Calculated properties

At the r2SCAN meta-GGA level, the neutral point defect Va_N (site 2 of 2) in Zr₄AuN₃ (P6₃/mmc, hexagonal) (48-atom cell, from the pure elements) shows a ΔEf of 3.98 eV.
At the DFT (PBEsol) level, LaRuSn (C2/m, monoclinic) shows an average volume per atom of 23.2 Å³/atom.
At the SevenNet-l3i5+D3(BJ) (machine-learned potential) level, ZnSiO3 (Pnc2) shows a Hill shear modulus of 88.46 GPa, a Young's modulus (Voigt–Reuss–Hill average) of 229.8 GPa, a Hill-averaged Poisson ratio of 0.299, a longitudinal wave velocity of the polycrystalline aggregate of 7.600 km s⁻¹, an isotropic aggregate VS of 4.070 km s⁻¹ and a Debye temperature from elastic wave velocities of 655.5 K.
According to v2-sregTM, MoPt₄ (I4/mmm, tetragonal) has a N(E) within ~0.2 eV of EF of 0.982 states/eV per atom.
According to MACE-MPA-0 (machine-learned potential), Sr₂LaSc₃Sn₂O₁₂ (R3, rhombohedral) has a Debye temperature from elastic wave velocities of 488.4 K.
According to PBEsol+DMFT, the point defect Sc_Ta in C15 TaV₂ (Fd3̄m, cubic) (25% Sc) has a maximum PM-phase persistent d-shell moment of 0.331 μ_B and a maximum equal-time d-shell moment of 1.905 μ_B.
At the AM05 level, ScIn₂S₄ (Imma, orthorhombic) shows a N(E) within ~0.4 eV of EF of 0.395 states/eV per atom.
According to rMS-RPBEl, the neutral point defect Va_Ga (site 6 of 6) in Ga₆Al₂NP₇ (Pm, monoclinic) (32-atom cell, from the pure elements) (remark: doubtful: it includes the strain energy of another functional's geometry) has a ΔEf of 4.51 eV.
According to DFT-LDA, the neutral point defect Te_Sn in SnGeSeTe (R3m, rhombohedral) (28-atom cell) (remark: doubtful) has a total magnetic moment per cell of 0.000 μ_B and a largest atomic spin magnetic moment of 0.000 μ_B.
According to HSE12s, a film, in (110) orientation, of Ta₃Ag₂ (about 7 Å thick, with Au for the outermost Ag) has a computed E_gap of 0.00 eV.
According to TM, Sc₄C₂SbTe(112̄0) surface (P6̄m2, hexagonal) (6.9 Å film) has a conduction band minimum below the vacuum level of 3.47 eV.
At the r2SCAN meta-GGA level, RuRh₂Pt(100) surface (I4̄m2, tetragonal) (9.5 Å film) shows a workfunction of 5.20 eV.
At the DFT (PBEsol) level, a neutral Cr vacancy (site 3 of 3) in CsCr5S8 (C2/m) (28-atom cell) (remark: not the ground state) shows a total magnetic moment per cell of 24 μ_B and a largest atomic spin magnetic moment of 2.654 μ_B.
At the HISS level, Cd2HgS2Te (Imm2) shows a computed E_gap of 1.22 eV.
At the HSEsol level, BaPd₂Al₅(010) surface (Immm, orthorhombic) (11.0 Å film) shows a workfunction of 3.45 eV.
According to r2SCAN meta-GGA, HfAu₄Zn₃ (Cmmm, orthorhombic) has a N(E) within ~0.4 eV of EF of 0.375 states/eV per atom.